DFT results

Calculations on triclinic CsF6HHf in #1 (on the lattice of TlHHfF6) with HSE06 yield a calculated band-gap energy of 9.14 eV.

With PBEsol, we obtain for Cu2MgGeSSe3 in Cm (at 2 GPa) an average volume per atom of 20.8 Å³ per atom.